Computed values

compound  symmetry  system  theory  adsorption energy of CO by HSE06 [eV]
HfGeSe3  Pnma  (001) surface  the study of adsorption in HSE06 (starting from r2SCAN+rVV10's structures)  0.02
tetragonal NaBaAgSiO4  P-42_1m  (0 0 1) surface plane, slab: large  the study of adsorption in HSE06 (starting from r2SCAN's structures)  -0.77
rhombohedral mercury gallium selenide (HgGa2Se2)  R-3m  (0001) surface plane  the study of adsorption in HSE06 (starting from r2SCAN+rVV10's structures)  0.03
orthorhombic BaGe2O5 (barium digermanate)  Cmce  (0 0 1) surface plane  the study of adsorption in HSE06 (starting from r2SCAN's structures)  -0.12
BeGeP2  I-42d  (100) surface, slab: large  the study of adsorption in HSE06 (starting from r2SCAN's structures)  -0.98
orthorhombic PdF2 (palladium(II) fluoride)  Pbca  (0 0 1) surface plane, slab: large  the study of adsorption in HSE06 (starting from r2SCAN's structures)  -0.08
monoclinic Cu2BeSiSe2S2  C2  (1 0 0) surface plane, slab: large  the study of adsorption in HSE06 (starting from r2SCAN's structures)  -0.76
monoclinic gallium aluminum selenide (GaAlSe3)  Cc  (0 1 0) surface plane, slab: large  the study of adsorption in HSE06 (starting from r2SCAN+rVV10's structures)  -0.21
monoclinic SmTiO2N  Pc  (0 1 0) surface plane  the study of adsorption in HSE06 (starting from r2SCAN's structures)  -1.01
orthorhombic Ag2MoO4 (silver molybdate)  Fddd  (0 0 1) surface plane  the study of adsorption in HSE06 (starting from r2SCAN+rVV10's structures)  -0.18
V10Ge5C6  P-6m2  (0001) surface  the study of adsorption in HSE06 (starting from r2SCAN's structures)  -0.18
BiCuBr4  P-1  (001) surface  the study of adsorption in HSE06 (starting from r2SCAN's structures)  -0.50
Ga2Se3  P61  (10-10) surface, slab: large  the study of adsorption in HSE06 (starting from r2SCAN's structures)  -0.28
CuInHfS4  P4122  (110) surface, slab: large  the study of adsorption in HSE06 (starting from r2SCAN+rVV10's structures)  -0.54
hexagonal gallium molybdenum nitride (Ga3Mo6N4)  P-6m2  (0001) surface plane  the study of adsorption in HSE06 (starting from r2SCAN's structures)  -0.48
PdSnIrSbS2  Pca21  (010) surface, slab: large  the study of adsorption in HSE06 (starting from r2SCAN+rVV10's structures)  -1.61